We ran r2SCAN+rVV10 on rev-vdW-DF2 geometries on an ordered monolayer of C6H6O (R-OH → RO* + H*, R = phenyl, H* on a surface anion) on adsorbate-free rutile-type TiO2(110) (surface density 2.61 molecules per nm², 1 in each cell) (remark: not checked against measurements; sensitive to the slab's thickness) and found that its average reaction energy per adsorbate (uncoated surface and gas as reference, negative = favourable) is -1.66 eV.

We ran r2SCAN meta-GGA on interstitial Mn in Al7BN8 in Cm (an ordered alloy) and found that its net atomic charge of Mn from Bader analysis, defect charge state +4 is 1.56 e, its net atomic charge of Mn from Bader analysis, defect charge state +3 is 1.42 e, its net atomic charge of Mn from Bader analysis, defect charge state +2 is 1.20 e, its net atomic charge of Mn from Bader analysis, defect charge state +1 is 0.95 e and its net atomic charge of Mn from Bader analysis, defect charge state -1 is 0.76 e.